DFT results

At the r2SCAN meta-GGA level, an O atom (bonded to 2 In and 1 Ga; 2.87 Å from the defect) at an O vacancy holding one H (charge -1; as H on metal; the missing O was bonded to 1 In and 2 Ga; nearest metals Ga at 1.5 Å, Zn at 1.6 Å, Zn at 2.3 Å, Ga at 2.5 Å and Ga at 3.0 Å) in amorphous InGaZnO$_{4}$ (a-InGaZnO$_{4}$) (remark: such values missed their lab check; a learned potential made the glass; metals trap two of the electrons, and in HSE06 such forms are almost never as stable as charge +1) shows a NQCC C_Q for ¹⁷O of 5.70 MHz and a η (EFG) of 0.58.